Crystal; System; Functional; Remark; Result
post-abstraction complex for SiHCl3 + NH2 → SiCl3 + NH3 (gas phase); doublet state; ωB97M-V//ωB97X-D3(BJ); not checked against measurements; ΔH(298 K) relative to separated reactants -93.9 kJ mol⁻¹
Ti silicate Ti-O scission by OH⁻ (Ti(OH)3-OSi(OH)3 cluster, aqueous phase); hydrolytic pathway, 1 M etchant, 3 added explicit waters; ωB97M-V/C-PCM//B3LYP-D4; "this method missed its lab check; includes the metal's uptake of water; the metal may hold too few waters; forms with a further bridge, which can be much lower, were left out"; "ΔG(separated reactants → reactant complex) at 25 °C -66.3 kJ mol⁻¹; G(product complex) − G(separated reactants) at 25 °C -39.1 kJ mol⁻¹"
bare Al(111) surface; "surface Al atom (bonded to 7 Al, and to Cl and Mo of the adsorbate; 0.3 Å above the adsorbate-free surface's top heavy atom) beside the adsorbed product of the step MoCl5 → MoCl4* + Cl*, adsorbed at an areal density of 0.91/nm²"; PBEsol ΔSCF on r²SCAN+rVV10 geometries; "its lab check passed, but had no case like this; the product may have lower forms"; "Al 2p3/2 core-level binding energy (CLBE, Fermi-level reference, aligned to one measured peak) 73.19 eV; Al 2p3/2 BE shift from the substrate signal 0.55 eV"
Ru_4/RuO2(110) (clean surface); putative global minimum, unreacted with the surface; RPBE; "the same calculation in r2SCAN+rVV10 missed its lab check; rests on an intact structure that is metastable against reacting with the surface; the slab's magnetism may be an artefact"; "adatom detachment energy (one atom, final state an isolated adatom) 2.18 eV; ΔE of fission into supported clusters of size 2 and 2 2.55 eV"
the gas-phase dissociative ionization e⁻ + Zn(nBu) → Zn⁺ + nBu + 2 e⁻; -; PBE0-D3(BJ)//ωB97X-D3(BJ); not checked against measurements; thermochemical threshold at 0 K 9.79 eV
3C-SiC (F-43m) with In on 1.56% of the Si sites (7.6×10²⁰ cm⁻³); periodic array of neutral dopants, at the undoped r2SCAN lattice, no spin-orbit coupling; r²SCAN; "not checked against measurements; its carriers are neither clearly free nor bound; the valence band edge is ill-defined"; "computed average energy above Ev of the dopant-induced gap band in the minority-spin channel 0.15 eV; computed E_min − EV for the minority-spin impurity band in the band gap 0.03 eV; computed upper edge of the minority-spin impurity band in the gap, measured from the valence band maximum 0.25 eV; occupied fraction of the minority-spin impurity band in the gap 54 %; degree of localisation on In of the minority-spin impurity band in the gap 12 %; proportion of the impurity-induced minority-spin gap states on the indium atom's nearest neighbours 28 %"
gaseous NbFCl4; name: tetrachlorofluoroniobium; binary-encounter-Bethe (BEB) theory on Hartree-Fock orbitals with an ωB97M-V threshold; "not checked against measurements; Hartree-Fock's electronic state may differ from DFT's"; "peak electron-impact TICS 15.8 Å²; electron energy at the ionization cross section maximum 78 eV"
amorphous SiO2 film surface with an areal OH density of 4.1/nm²; inhibitor layer of FC6H4NH2 (bound by FC6H4NH2 + OH* → C6H5NF* + H2O), A = 1.45 nm² per cell; HSE06-D3(BJ)//r²SCAN+rVV10; "r2SCAN+rVV10 missed its lab check on layers' densities and losses; one patch of a glass that a learned potential made; the full layer is unfavourable at 200 °C and 100 Pa; the slab has a lower form; this layer may not form"; saturated surface coverage, with filling stopped when sites run out or the energy gain per further molecule is more than 0.6 eV below that of the first 3.4 molecules per nm²
the reaction CH3NHCH2* → CH3NHCH* + H* on W(110); -; optB88-vdW//rev-vdW-DF2; the same calculation in rev-vdW-DF2 missed its lab check; activation energy from the adsorbed reactant 0.59 eV
antipolar orthorhombic Pbca HfO2 with cation fractions of 6.25% calcium and 6.25% molybdenum; fully relaxed, single Hf28Ca2Mo2O64 SQS; r²SCAN; not checked against measurements; energy difference from the polar Pca2_1 phase, E − E(Pca2_1) -10.7 meV per formula unit
single copper atom on the (0001) face of magnesium; -; r²SCAN+rVV10; -; "distance to the closest Mg atom at the energetically most favorable site 2.53 Å; height above the topmost atom of the clean surface at the most stable adsorption site 1.57 Å; adatom local spin magnetic moment, magnitude, by Hirshfeld analysis at the energetically most favorable site 0.00 μ_B; hcp−fcc hollow-site energy difference 0.000 eV"
amorphous phase of In-Ga-Zn-O with 4:2:3 cation stoichiometry; "In atom (bonded to 5 O; 2.75 Å from the defect) at interstitial H (charge -1; as a hydroxyl; nearest metals Zn at 2.5 Å, In at 2.7 Å, In at 2.7 Å, In at 2.9 Å and Ga at 3.1 Å)"; r²SCAN; "not checked against measurements; a learned potential made the glass; it may ionize in a larger cell; metals trap two of the electrons, and in HSE06 such forms are almost never as stable as charge +1; without the cell's charged background, about 0.2 eV higher per unit of positive charge; with the core hole its sign may differ"; "initial-state In 1s core-level shift (CLS) from the mean In binding energy in the defect-free film 0.06 eV; defect-induced initial-state shift in the In 1s binding energy of the same atom 0.16 eV"
freestanding (011)-oriented Hf0.5Zr0.5O2 thin film 8 cation layers thick, cut from the ferroelectric orthorhombic Pca2_1 phase; polar axis c, Hf and Zr in alternate planes, with 1 × (3 O replaced by 2 N) on each face per 37 Å² cell; r²SCAN+rVV10; not checked against measurements; "eff. coordination no., cation layer 1 from the positive-polarization side 4.7; eff. coordination no., cation layer 2 from the positive-polarization side 6.2; eff. coordination no., cation layer 3 from the positive-polarization side 6.8; eff. coordination no., cation layer 4 from the positive-polarization side 6.8; eff. coordination no., cation layer 5 from the positive-polarization side 6.4; eff. coordination no., cation layer 6 from the positive-polarization side 6.6"
Mo + I system (two neutral atoms in free space); lowest-energy state found, zero impact parameter, as a function of c.m. collision energy; scalar-relativistic MP2; not checked against measurements; "distance of closest approach at 1000 eV 0.710 Å; distance of closest approach at 3000 eV 0.510 Å"
Sb-substituted InGaZnO4 (R3m, 11.1% of the Ga sublattice, 1.4×10²¹ cm⁻³); crystalline, Ga and Zn in distinct layers, ordered neutral dopants, lattice constants fixed at pristine r2SCAN values, SOC neglected; HSE06 on r²SCAN geometries; not checked against measurements; "computed mean energy of the Sb s level in the gap (above the valence band edge) 2.24 eV; computed bottom of the Sb s level in the gap (above the valence band edge) 2.15 eV; computed top of the Sb s level in the gap (above the valence band edge) 2.33 eV; filling of the Sb s level in the gap 100 %; share on Sb of the Sb s level in the gap 32 %"
reduced-density amorphous InGaZnO4 (ρ = 5.53 g cm⁻³); "In atom (bonded to 5 O; 3.70 Å from the defect) at interstitial H (charge -1; as H on metal; nearest metals Zn at 1.6 Å, Zn at 1.7 Å, Zn at 2.9 Å, Zn at 3.1 Å and In at 3.3 Å)"; r²SCAN; "such values missed their lab check, which had only other elements; a learned potential made the glass; usually not the lowest form at this charge"; "¹¹⁵In C_Q 284 MHz; EFG asymmetry parameter η 0.04"